First-principles data

splitting of chemisorbed Ni(CH₂CHCH₂) into adsorbed Ni(CH₂CCH₂) and a hydrogen adatom on Si-terminated NiSi₂(111) was studied in optB88-vdW//rev-vdW-DF2 (remark: this method puts whole depositions too far uphill), where its reaction energy with each species adsorbed separately equals 0.77 eV.

Within r²SCAN+rVV10, m-ZrO₂ (space group P21/c) with substitutional V at 12.5% of cation sites and N at 6.25% of anion sites (unstressed, disorder represented by a single Zr₂₈V₄O₆₀N₄ quasirandom cell) (remark: not checked against measurements) is found to have a direction-averaged optical permittivity of 5.22.

Within RPBE//rev-vdW-DF2, Mo(PF₃) on Mo/N-terminated β-Mo₂N(001) (remark: the same calculation in rev-vdW-DF2 missed its lab check) is found to have a formation energy taking Mo(s), HF(g), PH₃(g) and H₂(g) as the reference states of 0.11 eV.

gaseous Co(acac)2⁻ (triplet, anion of: bis(acetylacetonato)cobalt) was studied in PBE0-D3(BJ)//ωB97X-D3(BJ) (remark: the singlet is spin-contaminated, so the true gap may differ much; a ground state's spin is unsure), where its singlet–triplet electronic energy gap (ES − ET) equals 0.22 eV.